First-principles data

crystal & space group & system & functional & energy of formation [eV] \\
\hline
BaZn$_2$Sb$_2$ (barium zinc antimonide) & #62 & neutral barium vacancy defect ($\mathrm{Vac_{Ba}}$), μ_Ba at the Ba-rich limit & r2SCAN+rVV10 & 3.39 \\